Calculated properties

compound & space group & system & theory & average outward relaxation of the first-neighbor shell around the defect [Å] & maximum host-atom displacement [Å] \\
\hline
CaScSb & P4/nmm, no. 129 & neutral scandium-site vacancy (V$_{Sc}$), 24-atom cell & r2SCAN meta-GGA & -0.108 & 0.264 \\
MgLa2Y & P4mm & neutral La vacancy (next to 8 La and 4 Mg), 32-atom cell & r2SCAN meta-GGA & -0.003 & 0.348 \\
Ta$_2$W$_3$C$_5$ & Amm2, no. 38 & neutral tantalum-site vacancy (V$_{Ta}$), 30-atom cell & r2SCAN meta-GGA & 0.136 & 0.171 \\
In3Ga3AsSb5 & P3m1 & neutral In vacancy (site 1 of 3), 36-atom cell & r2SCAN meta-GGA & -0.409 & 0.485 \\
CaLa2Zn & P4mm & neutral La-on-Ca antisite, 32-atom cell & r2SCAN meta-GGA & 0.120 & 0.234 \\
Nb$_2$W$_3$MoC$_6$ & Pmm2, no. 25 & neutral tungsten-site vacancy (V$_{W}$) (site 3 of 3), 48-atom cell & r2SCAN meta-GGA & 0.130 & 0.149 \\
Mg4Ag3 & R-3 & neutral Mg-on-Ag antisite, 28-atom cell & r2SCAN meta-GGA & 0.027 & 0.140 \\
ZrIr2Cu & P4/mmm & neutral Zr vacancy, 32-atom cell & r2SCAN meta-GGA & -0.096 & 0.105 \\